First-principles data

[binary-encounter-Bethe (BEB) theory on G0W0 levels//ωB97X-D3(BJ)] gaseous Pt(C2H4)(CO)3, name: tricarbonyl(ethylene)platinum (remark: not checked against measurements): Maxwellian electron-impact ionization rate coefficient at Te = 2 eV = 7.8e-16 m³/s, Maxwellian electron-impact ionization rate coefficient at Te = 3 eV = 5.2e-15 m³/s, Maxwellian electron-impact ionization rate coefficient at Te = 5 eV = 2.9e-14 m³/s, Maxwellian electron-impact ionization rate coefficient at Te = 10 eV = 1.5e-13 m³/s
[binary-encounter-Bethe (BEB) theory on G0W0 levels//ωB97X-D3(BJ)] gaseous HfCl4(py), name: tetrachloro(pyridine)hafnium (remark: not checked against measurements): Maxwellian electron-impact ionization rate coefficient at Te = 2 eV = 6.2e-16 m³/s, Maxwellian electron-impact ionization rate coefficient at Te = 3 eV = 5.8e-15 m³/s, Maxwellian electron-impact ionization rate coefficient at Te = 5 eV = 4.1e-14 m³/s, Maxwellian electron-impact ionization rate coefficient at Te = 10 eV = 2.2e-13 m³/s
[binary-encounter-Bethe (BEB) theory on G0W0 levels//ωB97X-D3(BJ)] gaseous FeI2(CO)4, name: tetracarbonyldiiodoiron (remark: not checked against measurements): Maxwellian electron-impact ionization rate coefficient at Te = 2 eV = 1.2e-15 m³/s, Maxwellian electron-impact ionization rate coefficient at Te = 3 eV = 7.8e-15 m³/s, Maxwellian electron-impact ionization rate coefficient at Te = 5 eV = 4.2e-14 m³/s, Maxwellian electron-impact ionization rate coefficient at Te = 10 eV = 1.9e-13 m³/s
[binary-encounter-Bethe (BEB) theory on G0W0 levels//ωB97X-D3(BJ)] gaseous TaH3, name: tantalum trihydride (remark: not checked against measurements): Maxwellian electron-impact ionization rate coefficient at Te = 2 eV = 6e-16 m³/s, Maxwellian electron-impact ionization rate coefficient at Te = 3 eV = 3.6e-15 m³/s, Maxwellian electron-impact ionization rate coefficient at Te = 5 eV = 1.8e-14 m³/s, Maxwellian electron-impact ionization rate coefficient at Te = 10 eV = 7.3e-14 m³/s